Calculated properties

hexagonal ZrRhAu in #194 was studied in DFT-r2SCAN, where its principal EFG component Vzz at the Zr site equals 7.13 ×10²¹ V/m², its asymmetry parameter η of the Zr EFG tensor equals 0.00, its magnitude of e²qQ/h at the Zr site equals 30.3 MHz, its highest nuclear quadrupole resonance frequency of zirconium equals 9.10 MHz, its principal EFG component Vzz at the Rh site equals 11.3 ×10²¹ V/m² and its asymmetry parameter η of the Rh EFG tensor equals 0.00.
Within r²SCAN+rVV10, triclinic C20H14N2O8 in #2 is found to have a principal EFG component Vzz at the N site of 2.09 ×10²¹ V/m², an asymmetry parameter η of the N EFG tensor of 0.89, a magnitude of e²qQ/h at the N site of 1.03 MHz and a highest nuclear quadrupole resonance frequency of nitrogen of 1.01 MHz.
Within r²SCAN+U, Tl2UBr2Cl4 in C2/m is found to have a principal EFG component Vzz at the Tl site of -4.81 ×10²¹ V/m², an asymmetry parameter η of the Tl EFG tensor of 0.72, a principal EFG component Vzz at the Br site of 5.01 ×10²¹ V/m², an asymmetry parameter η of the Br EFG tensor of 0.05, a magnitude of e²qQ/h at the Br site of 37.4 MHz and a highest nuclear quadrupole resonance frequency of bromine of 18.7 MHz.
Within DFT-r2SCAN, monoclinic LiCa2RuO6 in #14 is found to have a principal EFG component Vzz at the Li site of -0.07 ×10²¹ V/m², an asymmetry parameter η of the Li EFG tensor of 0.61, a magnitude of e²qQ/h at the Li site of 0.070 MHz, a highest nuclear quadrupole resonance frequency of lithium of 0.037 MHz, a principal EFG component Vzz at the Ca site of -1.76 ×10²¹ V/m² and an asymmetry parameter η of the Ca EFG tensor of 0.37.
Within DFT-r2SCAN, tetragonal CaTiVIr2 in #119 is found to have a principal EFG component Vzz at the Ca site of 1.72 ×10²¹ V/m², an asymmetry parameter η of the Ca EFG tensor of 0.00, a magnitude of e²qQ/h at the Ca site of 1.70 MHz, a highest nuclear quadrupole resonance frequency of calcium of 0.364 MHz, a principal EFG component Vzz at the Ti site of 4.88 ×10²¹ V/m² and an asymmetry parameter η of the Ti EFG tensor of 0.00.
LiPa5Se8 in I-4 was studied in DFT-r2SCAN, where its principal EFG component Vzz at the Li site equals 0.10 ×10²¹ V/m², its asymmetry parameter η of the Li EFG tensor equals 0.00, its magnitude of e²qQ/h at the Li site equals 0.094 MHz and its highest nuclear quadrupole resonance frequency of lithium equals 0.047 MHz.
hexagonal MgRhGa in #187 was studied in DFT-r2SCAN, where its principal EFG component Vzz at the Mg site equals 0.32 ×10²¹ V/m², its asymmetry parameter η of the Mg EFG tensor equals 0.00, its magnitude of e²qQ/h at the Mg site equals 1.52 MHz, its highest nuclear quadrupole resonance frequency of magnesium equals 0.456 MHz, its principal EFG component Vzz at the Rh site equals -4.31 ×10²¹ V/m² and its asymmetry parameter η of the Rh EFG tensor equals 0.00.
Within DFT-r2SCAN, triclinic KFeNpN3 in #2 is found to have a principal EFG component Vzz at the K site of -2.33 ×10²¹ V/m², an asymmetry parameter η of the K EFG tensor of 0.73, a magnitude of e²qQ/h at the K site of 3.39 MHz, a highest nuclear quadrupole resonance frequency of potassium of 1.84 MHz, a principal EFG component Vzz at the Fe site of 8.56 ×10²¹ V/m² and an asymmetry parameter η of the Fe EFG tensor of 0.86.
orthorhombic IrIn2Sn in #63 was studied in DFT-r2SCAN, where its principal EFG component Vzz at the In site equals -5.49 ×10²¹ V/m², its asymmetry parameter η of the In EFG tensor equals 0.33, its magnitude of e²qQ/h at the In site equals 103 MHz, its highest nuclear quadrupole resonance frequency of indium equals 16.9 MHz, its principal EFG component Vzz at the Sn site equals 30.2 ×10²¹ V/m² and its asymmetry parameter η of the Sn EFG tensor equals 0.52.
Within DFT-r2SCAN, orthorhombic LaYIn3 in #63 is found to have a principal EFG component Vzz at the La site of 2.56 ×10²¹ V/m², an asymmetry parameter η of the La EFG tensor of 0.36, a magnitude of e²qQ/h at the La site of 12.8 MHz, a highest nuclear quadrupole resonance frequency of lanthanum of 2.70 MHz, a principal EFG component Vzz at the Y site of 2.32 ×10²¹ V/m² and an asymmetry parameter η of the Y EFG tensor of 0.26.
orthorhombic MnRu3Al2 in #65 was studied in DFT-r2SCAN, where its principal EFG component Vzz at the Mn site equals 0.12 ×10²¹ V/m², its asymmetry parameter η of the Mn EFG tensor equals 0.63, its magnitude of e²qQ/h at the Mn site equals 0.955 MHz, its highest nuclear quadrupole resonance frequency of manganese equals 0.268 MHz, its principal EFG component Vzz at the Al site equals 0.17 ×10²¹ V/m² and its asymmetry parameter η of the Al EFG tensor equals 0.65.
tetragonal Y2Au3ZnAl4 in #115 was studied in DFT-r2SCAN, where its principal EFG component Vzz at the Y site equals 4.20 ×10²¹ V/m², its asymmetry parameter η of the Y EFG tensor equals 0.05, its principal EFG component Vzz at the Zn site equals -3.69 ×10²¹ V/m², its asymmetry parameter η of the Zn EFG tensor equals 0.00, its magnitude of e²qQ/h at the Zn site equals 10.9 MHz and its highest nuclear quadrupole resonance frequency of zinc equals 3.27 MHz.